First-principles data

Compound	System	Theory	Remark	IAO partial charge on Si in the ground state [e]
SiO2-capped Si0.5Ge0.5(001) pseudomorphically strained to silicon	Si atom (bonded to 1 N at 1.63 Å, 2 O at 1.65 to 1.67 Å and 1 Si at 2.29 Å; bonded to the added N; 0.2 Å into the Si0.5Ge0.5 from the interface) at an O vacancy with added N (charge -1; 0.1 Å into the Si0.5Ge0.5 from the interface) in a stack	HSE06	one small model of the interface; the alloy is an ordered stand-in; includes a wider rearrangement of the stack; atoms move off their sites	1.39